Calculated properties

- Co2MnAl(111)/SrGa2Te4(010) Schottky contact: r2SCAN+rVV10 with HSE06 band edges (remark: this method failed a lab check: a barrier's change between two metals on one substrate) electron barrier -0.17 eV, hole barrier 1.01 eV
- monolayer MoxW1−xTe2 (x = 0.5) stacked on monolayer ZrSeS: r2SCAN+rVV10 with HSE06 band edges (remark: unreliable, as it has next to no gap) electron barrier from the lower sheet into the upper 1.111 eV